Calculated properties

At the r²SCAN level, LiMgPd (Cmmm) (no spin) shows a calculated density of 4.81 g/cc, a cohesive energy (E<sub>coh</sub>) of 2.94 eV atom⁻¹ and a density of states at the Fermi level of 0.302 per eV per atom.
According to learned potential, on a structure that it relaxed and DFT didn't, the (110) face of intermetallic VRh (Cmmm, no. 65) has a MLIP adsorption energy E<sub>ads</sub> of H at the MLIP-relaxed geometry of -0.84 eV, a MLIP adsorption energy E<sub>ads</sub> of N at the MLIP-relaxed geometry of -1.38 eV and an E<sub>ads</sub>(H) − E<sub>ads</sub>(N) (MLIP relaxation and energies) of 0.54 eV.
According to PET-MAD, the (100) face of LaCoGe (lanthanum cobalt germanide) (P4/nmm, no. 129) has a transition-state energy E<sub>TS</sub> for dissociative adsorption of NH<sub>3</sub> (ML force field for both relaxation and energies) of -0.37 eV, a MLIP molecular adsorption energy of NH<sub>3</sub> (MLIP-relaxed structures) of -0.89 eV and a NH<sub>3</sub> dissociation final-state energy E<sub>FS</sub> (adjacent fragments, ML potential energies and geometries) of -1.21 eV.
According to HSE (33% exact exchange) with PBEsol spin-orbit shift, 10^16 cm⁻³ Zn-doped CuI from growth at 350 °C and anion share 0.69 has an acceptor transition level relative to the VBM of 0.150 eV.
At the r²SCAN level, intermetallic CaMg (Pm-3m, no. 221) shows a net magnetic moment μ of 0.00 Bohr magnetons per atom.
At the r²SCAN level, Ba2PdH (P4/mmm) (remark: the magnetic order is undecided) shows a net magnetic moment μ of 0.00 Bohr magnetons per atom.
According to r2SCAN+rVV10, Ta<sub>2</sub>SiB<sub>2</sub> (Pmmn, no. 59) has a net magnetic moment μ of 0.00 Bohr magnetons per atom.
According to VASP (LDA), knock-on displacement of Tl in GaSb at a strain of +2% has a displacement threshold energy of 7.44 eV, a knock-on threshold electron energy of 474 keV, a Frenkel defect energy of 3.10 eV and a return barrier of 0.397 eV.
At the r²SCAN level, In<sub>3</sub>I<sub>2</sub>Br (Cmcm, no. 63) shows a calculated density of 5.18 g/cc, an energy above the convex hull of competing phases of 4 meV/atom and a cohesive energy (E<sub>coh</sub>) of 2.45 eV atom⁻¹.
According to r2SCAN+rVV10, Sr3AsN (Pnma) has a computed band gap of 1.11 eV.
At the r2SCAN+rVV10 level, Y<sub>3</sub>Ni<sub>4</sub>I (yttrium nickel iodide) (P-6m2, no. 187) shows an enthalpy of formation of -0.56 eV atom⁻¹.
At the the learned potential PET-OMat (on structures that it relaxed and DFT didn't) level, LiCrGeO4 (Imma) (ion: Li, by: vacancy) shows a Li vacancy migration barrier from a machine-learned potential of 0.30 eV and a 3D percolation barrier for lithium vacancy hopping, computed with a machine-learning force field (MLFF) of 0.66 eV.